## Rb₂PbSbH in P2₁/m
r2SCAN+rVV10 results
mean Bader charge (Rb): 0.77 e
mean Bader charge (Pb): 0.12 e
mean Bader charge (Sb): -0.88 e
mean Bader charge (H): -0.78 e

## C₂₀H₂₀N₆O₈Zn in P-1
r2SCAN+rVV10 results
mean Bader charge (Zn): 1.40 e
mean Bader charge (C): 0.51 e
mean Bader charge (O): -1.27 e
mean Bader charge (N): -1.30 e
mean Bader charge (H): 0.32 e

## Ho₇Co₄InGe₁₂ in P4/m
DFT (r2SCAN) results
mean Bader charge (Ho): 1.53 e
mean Bader charge (Co): -0.50 e
mean Bader charge (In): -0.48 e
mean Bader charge (Ge): -0.69 e

## Sc₄NS₂ in Cmmm
DFT (r2SCAN) results
mean Bader charge (Sc): 1.44 e
mean Bader charge (N): -2.05 e
mean Bader charge (S): -1.85 e

## Cr₄As₃ in Cm
DFT (r2SCAN) results
mean Bader charge (Cr): 0.85 e
mean Bader charge (As): -1.14 e

## phase A (Mg₇Si₂O₈(OH)₆)
DFT (r2SCAN) results
mean Bader charge (Mg): 1.76 e
mean Bader charge (H): 0.58 e
mean Bader charge (Si): 3.30 e
mean Bader charge (O): -1.60 e

## MgFeAlCr₃O₈ in P1
r2SCAN+U results
mean Bader charge (Mg): 1.75 e
mean Bader charge (Fe): 1.44 e
mean Bader charge (Al): 2.58 e
mean Bader charge (Cr): 1.85 e
mean Bader charge (O): -1.41 e

## Hf₂BC in Cmcm
DFT (r2SCAN) results
mean Bader charge (Hf): 1.79 e
mean Bader charge (B): -1.38 e
mean Bader charge (C): -2.20 e

## Tl₂Co(SeO₄)₂·6H₂O in P2₁/c
r2SCAN+U results
mean Bader charge (Tl): 0.85 e
mean Bader charge (Co): 1.49 e
mean Bader charge (H): 0.64 e
mean Bader charge (Se): 2.94 e
mean Bader charge (O): -1.20 e

## Pt3Zn2Ga in P-3m1
DFT (r2SCAN) results
mean Bader charge (Pt): -0.76 e
mean Bader charge (Zn): 0.69 e
mean Bader charge (Ga): 0.89 e

## CrNiPt₂ in P4/mmm
DFT (r2SCAN) results
mean Bader charge (Cr): 1.10 e
mean Bader charge (Ni): 0.26 e
mean Bader charge (Pt): -0.68 e

## BaAg₂SiTe₃Se in Cm
r2SCAN+rVV10 results
mean Bader charge (Ag): 0.20 e
mean Bader charge (Ba): 1.45 e
mean Bader charge (Si): 1.31 e
mean Bader charge (Te): -0.69 e
mean Bader charge (Se): -1.09 e